* β-Ga2O3 in C2/m, Be on Ga's site next to interstitial Li, charge +1, spin 1/2, on the Ga site with 4 O at a mean 1.84 Å, about Cs symmetry: r2SCAN on HSE06 geometries total beryllium spin population 0.00 electrons, total gallium spin population -0.02 electrons, total lithium spin population 0.00 electrons, total oxygen spin population 1.03 electrons